Calculated properties

When tetragonal FeRhPt in I4mm, no. 107 is calculated with MS-B86bl (remark: not the ground state), the heat of formation is -0.15 eV/atom.